First-principles data

Cs₂SeI₄ (space group #139)
functional: r2SCAN+rVV10
in-plane electron effective mass m*ab: 0.37 m_0

C5H11Cl3GaN (space group P-1)
functional: r2SCAN+rVV10
me* at 25° from a: 0.94 m_0
electron effective mass along a direction 12° from [1−1−1]: 1.2 m_0
electron effective mass along a direction 7° from [11−1]: 1.7 m_0

Pb₂OF₂ (space group #137)
functional: DFT-r2SCAN
in-plane electron effective mass m*ab: 0.48 m_0
me*[001]: 0.79 m_0

BaSr3O4 (space group Cmmm)
functional: DFT-r2SCAN
electron m* (∥ b): 0.48 m_0
me*[001]: 0.60 m_0
electron effective mass me* along the a direction: 0.62 m_0

CdIrBr6 (space group C2/m)
functional: r2SCAN+rVV10
electron m* (∥ b): 4.7 m_0
electron effective mass me* along the a direction: 6.5 m_0

rubidium silicide (RbSi) (space group #142)
functional: DFT-r2SCAN
in-plane electron effective mass m*ab: 0.42 m_0
me*[001]: 0.47 m_0

SbO(PO₄) (space group #15)
functional: DFT-r2SCAN
effective mass mn* for electrons 11° away from the c axis: 0.54 m_0
me* at 11° from the (100) plane normal: 0.69 m_0
electron m* (∥ b): 0.74 m_0

hafnium titanium sulfide (Hf₃TiS₈) (space group #166)
functional: r2SCAN+rVV10
in-plane electron effective mass m*ab: 0.61 m_0
me*[001]: 1.4 m_0

PbS (space group P21/m)
functional: r2SCAN+rVV10
electron m* (∥ b): 0.19 m_0
me* at 23° from the (100) plane normal: 0.25 m_0
electron effective mass along a direction 7° from [101]: 0.68 m_0
measured: PbS (halite, Fm-3m): electron mass 0.16 m_e (density-of-states)

RbPoO₂(OH) (space group #2)
functional: DFT-r2SCAN
electron effective mass along a direction 20° from [101]: 0.54 m_0
electron effective mass along a direction 6° from [11−1]: 1.2 m_0
electron effective mass along a direction 14° from [011]: 2.6 m_0

Ca₃YMn₃O₃(BO₃)₄ (space group #6)
functional: r2SCAN+U
electron m* (∥ b): 2.1 m_0
me* at 9° from a: 7.1 m_0
electron mass 9° off the ab-plane normal: 8.8 m_0

chantalite (CaAl₂SiO₄(OH)₄)
functional: DFT-r2SCAN
in-plane electron effective mass m*ab: 0.48 m_0
me*[001]: 0.54 m_0

ScPaCl6 (space group C2/m)
functional: r2SCAN+rVV10
electron effective mass along a direction 2° from [101]: 0.30 m_0
electron effective mass along a direction 2° from [10−1]: 9.6 m_0

K₂CoCl₂F₄ (space group #12)
functional: r2SCAN+U
me* at 10° from the (100) plane normal: 2.0 m_0
electron m* (∥ b): 8.7 m_0
effective mass mn* for electrons 10° away from the c axis: 11 m_0

C₁₂H₁₂AgCuN₃O₇ (space group #2)
functional: r2SCAN+rVV10
me* at 2° from a: 35 m_0

samarium indium sulfide (Sm₃InS₆) (space group #58)
functional: DFT-r2SCAN
me*[001]: 0.33 m_0
electron effective mass me* along the a direction: 0.60 m_0
electron m* (∥ b): 1.4 m_0

strontium americium oxide (Sr₂AmO₄) (space group #55)
functional: DFT-r2SCAN
me*[001]: 1.9 m_0
electron effective mass me* along the a direction: 6.0 m_0
electron m* (∥ b): 36 m_0

C₃H₃KN₁₀O₂ (space group #2)
functional: r2SCAN+rVV10
me* at 23° from a: 8.5 m_0
electron mass 16° off the ab-plane normal: 14 m_0

K3ICl2 (space group P-3m1)
functional: r2SCAN+rVV10
in-plane electron effective mass m*ab: 0.45 m_0
me*[001]: 0.39 m_0

BeAsBr (space group #63)
functional: r2SCAN+rVV10
me*[001]: 0.12 m_0
electron effective mass me* along the a direction: 0.81 m_0
electron m* (∥ b): 0.87 m_0

magnesium tantalum vanadium oxide (Mg₂TaVO₆) (space group #146)
functional: r2SCAN+U
in-plane electron effective mass m*ab: 31 m_0
me*[001]: 8.3 m_0

beryllium gallium iodide (BeGa₂I₄) (space group #8)
functional: r2SCAN+rVV10
electron m* (∥ b): 0.43 m_0
electron effective mass me* along the a direction: 0.76 m_0
electron effective mass perpendicular to the ab plane: 1.2 m_0

TlIBr₂ (space group #166)
functional: r2SCAN+rVV10
in-plane electron effective mass m*ab: 1.3 m_0
me*[001]: 0.28 m_0

Ni₂P₃O₁₀ (space group #11)
functional: r2SCAN+U
electron m* (∥ b): 2.8 m_0
me* at 3° from a: 19 m_0